Simulation summary

PBEsol predicts that Ga2 Pd1 Y1 [Cmcm] has an energy of formation of -0.86 eV per atom.
HSE06 gives substitutional Mg on the Zn site (MgZn) in hexagonal zinc telluride [P6₃mc] (sublattice concentration 1/18) a substitution energy of -0.77 eV.
HSE06 predicts that substitutional Cd on the Zn site (CdZn) in N1 Sb1 Sr2 Zn1 [P2₁/m] (sublattice concentration 1/8) has a calculated widest gap near the Fermi level of 1.021 eV and a calculated gap between filled and empty levels of 1.021 eV.
PBEsol predicts that a (110)-oriented surface of ordered In₀.₅Al₀.₅P [I4̄2d] (d_slab = 8.0 Å) has a surface energy of 0.83 J/m².
MGGAC predicts that substitutional Rh on the Be site (RhBe) in wurtzite beryllia [P6₃mc] (sublattice concentration 1/18) has a net spin moment of the cell of 2.999 μB and a largest spin moment on one atom of 2.242 μB.
r²SCAN+D3(BJ) predicts that Ta4SbS7 [C2/m] (close pair) has a density of states within about 0.4 eV of the Fermi level of 0.483 states/eV per atom and an interaction energy of the pair (negative for attraction) of -0.576 eV.
r2SCAN predicts that substitutional Cu on the Zn site (CuZn) (next to 4 S) in ordered Mg₀.₅Zn₀.₅S₀.₇₅Se₀.₂₅ [R3m] (sublattice concentration 1/8) has a calculated widest gap near the Fermi level of 2.296 eV and a calculated gap between filled and empty levels of 0.000 eV.
PBEsol gives a 2D slab of Hf1 I6 Na2 a calculated widest gap near the Fermi level of 2.402 eV and a calculated gap between filled and empty levels of 2.402 eV.
HSE06 predicts that PbCd2HgSe4 [I-42m] has an energy of formation of -0.53 eV per atom.
PBEsol predicts that Pd25 Ta9 Zn2 [Immm] (pair in the middle configuration) has a density of states within about 0.4 eV of the Fermi level of 0.432 states/eV per atom and an interaction energy of the pair (negative for attraction) of 0.056 eV.
MVS predicts that the (010) surface of SmNbO4 [C2/c] (5.5 Å film) has a largest spin moment on one atom of 4.884 μB.
HSE06 predicts that a (010)-oriented surface of ordered Cd₀.₇₅Hg₀.₂₅Se₀.₂₅Te₀.₇₅ [Cm] (d_slab = 6.8 Å) has a surface energy of 0.23 J/m².
PBEsol predicts that a (010)-oriented surface of C2 P1 S3 Y6 [C2/m] (d_slab = 11.3 Å) has a calculated band gap of 0.00 eV.
PET-OMat-S (machine-learned potential) predicts that substitutional B on the Ge site (BGe) in chalcopyrite zinc germanium arsenide (sublattice concentration 1/8) has a substitution energy of 0.91 eV.
HSE06 predicts that Ga substituting for Zn (site 2 of 2) in Cs2Zn3S4 [Ibam] (1 in 12) has a substitution energy of 1.59 eV.
mBJ gives Al4 N3 P1 [Pm] a hole mass (harmonic mean over directions) of 0.441 m_e.